Calculated properties

Task: estimate the DFT-r2SCAN result for Sc migration by the vacancy mechanism in ZrSi2 [Cmcm] (on Zr's site, paired with a vacancy of Zr, axes c < a < b, rich limits set by the pure elements or spontaneous vacancies, ignoring other compounds) (remark: this method missed its lab check; diffusion in real samples may be far faster).
Answer: Ea for diffusion, equilibrium cv, Zr-rich 8.26 eV and Ea for diffusion, equilibrium cv, Si-rich 6.68 eV

Task: estimate the optB86b-vdW on r2SCAN geometries result for Bi diffusing by the vacancy mechanism in hexagonal Os (osmium) [P6₃/mmc, hexagonal] (substitutional on the Os site, paired with V_Os) (remark: the same calculation in r2SCAN missed its lab check on differences between solutes).
Answer: Q with thermal equilibrium vacancies 5.46 eV and activation energy of diffusion at a fixed vacancy concentration 2.15 eV

Task: estimate the PBEsol on r2SCAN geometries result for Li diffusing by the vacancy mechanism in cubic ScAl [Pm3̄m, cubic] (substitutional on the Sc site, paired with a Sc vacancy, chemical potentials limited by the elemental phases or spontaneous vacancy formation, competing compounds neglected) (remark: the same calculation in r2SCAN missed its lab check; the whole cell distorts, so it may depend on the cell's size; an upper bound; diffusion in real samples may be far faster).
Answer: Ea for diffusion, equilibrium cv, Sc-rich 3.03 eV and Ea for diffusion, equilibrium cv, Al-rich 2.10 eV

Q: What does DFT-r2SCAN give for Zn migration by the vacancy mechanism in TiTaN2 [I41/amd] (an ordered alloy, on N's site, paired with a vacancy of N) (remark: this method missed its lab check; diffusion in real samples may be far faster)?
A: The activation energy for diffusion including the vacancy formation energy relative to N₂ is 4.18 eV.